DFT results

compound  symmetry  case  method  remark  result
α-quartz SiO2  P3221  B on Si's site next to B on Si's site, charge -1, C1 symmetry, local vibrational mode: the 2nd highest of 3, shared by the defect's B and B, in a phonon gap  r2SCAN meta-GGA  its lab check passed, but had no case like this; may lie within the host's longitudinal optical band  ω_harm 910 1/cm; harmonic LVM frequency with the defect's B pair as ¹⁰B–¹⁰B instead of ¹¹B–¹¹B 933 1/cm
alpha-Al2O3  R-3c  C on O's site next to interstitial H, charge 0, C1 symmetry, local vibrational mode: the highest of 2, mainly a stretch of C-H  r2SCAN meta-GGA  -  ω_harm 3152 1/cm; harmonic frequency with the defect's H replaced by D 2309 1/cm; harmonic frequency with ¹³C substituted for ¹²C at the defect C atom 3143 1/cm
β-Si3N4(0001) with 6.0 NH2 and 6.0 NH per nm²  -  band of the symmetric N-H stretch of hydrogen-bonded NH2 bonded to Si (the higher in wavenumber of 2 such; 2 modes per cell) at the reacting site after the step N-MoF5* + N2H4 → N-MoF4(NHNH2)* + HF (earlier: MoF6 binds at N-H and loses F as HF; one surface proton had also moved), 1.5 nm² cell  rev-vdW-DF2  such values missed their lab check in r2SCAN+rVV10; the product may have lower forms  intensity-weighted mean harmonic frequency 3414 1/cm
diamond cubic Si  Fd-3m  interstitial C, charge 0, C2v symmetry, local vibrational mode: the 2nd highest of 2, mainly a stretch of Si-C  RPBE at r2SCAN's lattice  -  harmonic frequency calculated in the 64-atom host supercell with one k-point 903 1/cm
gaseous IrI3  -  name: iridium triiodide  ωB97X-D3(BJ)  a ground state's spin is unsure  harmonic frequency 1 of 6 (lowest to highest) 44 1/cm; harmonic frequency 2 of 6 (lowest to highest) 45 1/cm; harmonic frequency 3 of 6 (lowest to highest) 52 1/cm; harmonic frequency 4 of 6 (lowest to highest) 226 1/cm; harmonic frequency 5 of 6 (lowest to highest) 249 1/cm; harmonic frequency 6 of 6 (lowest to highest) 249 1/cm
monoclinic HfO2  P21/c  Zr on Hf's site next to interstitial N, charge +2, C1 symmetry, local vibrational mode: the highest of 2  RPBE at r2SCAN's lattice  its lab check passed, but had no case like this  ω_harm 1060 1/cm
(2×1)-reconstructed Ge(100) surface with each dimer capped by one SH and one H and all SH on the same side of the row  -  band of the S-H stretch of SH bonded to Ge (4 modes per cell), slab model with a cell area of 1.3 nm²  rev-vdW-DF2  -  intensity-weighted mean harmonic frequency 2480 1/cm
4H-carborundum  -  scandium dopant on a silicon site neighboring interstitial hydrogen, 4H polytype, charge 0, Cs symmetry, local vibrational mode: the highest of 4, mainly a stretch of C-H  PBEsol at r2SCAN's lattice  -  ω_harm 2950 1/cm
H/Si₀.₂₅Ge₀.₇₅(001)-(2×1) (covered except at the reacting site)  -  band of the antisymmetric Ge-H stretch of GeH3 bonded to Si (4 modes per cell) at the reacting site after the step Ge2H6(g) → GeH3* + GeH3* (at the two atoms of one dimer (bare Si and bare Si)), slab model with a cell area of 2.5 nm²  rev-vdW-DF2  the product may have lower forms  intensity-weighted mean harmonic frequency 2062 1/cm
gaseous VOBr  -  name: bromooxovanadium  ωB97X-D3(BJ)  -  harmonic frequency 1 of 3 (lowest to highest) 78 1/cm; harmonic frequency 2 of 3 (lowest to highest) 304 1/cm; harmonic frequency 3 of 3 (lowest to highest) 1112 1/cm
fluorinated wurtzite ZnO(10-10), with 11.9 F per nm²  -  band of the antisymmetric Zn-F stretch of F bonded to two Zn (mixed with the antisymmetric Zn-O stretch of O bonded to four Zn; the lower in wavenumber of 2 such; 4 modes per cell), slab model with a cell area of 1.3 nm²  r2SCAN+rVV10  such values missed their lab check in r2SCAN+rVV10; less sure, as it couples to atoms that were held  intensity-weighted mean harmonic frequency 345 1/cm
zinc-blende SiGe  F4̄3m  interstitial hydrogen, an ordered alloy, charge -1, C3v symmetry, local vibrational mode: the highest of 3, mainly a stretch of Si-H  r2SCAN meta-GGA  rough, as the stretch pulls hard on its neighbours  ω_harm 1434 1/cm; harmonic frequency calculated in the 64-atom host supercell with one k-point 1511 1/cm; harmonic frequency with the defect's H replaced by D 1025 1/cm